{"compound": "intermetallic NbMo₆", "space_group": "R3̄m, #166", "method": "r²SCAN", "rms Fermi velocity [10⁵ m/s]": 8.08, "plasma frequency along the a axis [eV]": 7.15, "unscreened plasma frequency along b [eV]": 7.15, "intraband plasma frequency for c-axis polarisation [eV]": 7.63}
{"compound": "rhombohedral Ni₃Se₂", "space_group": "R32, #155", "method": "r²SCAN", "rms Fermi velocity [10⁵ m/s]": 3.71, "plasma frequency along the a axis [eV]": 3.27, "unscreened plasma frequency along b [eV]": 3.27, "intraband plasma frequency for c-axis polarisation [eV]": 3.28}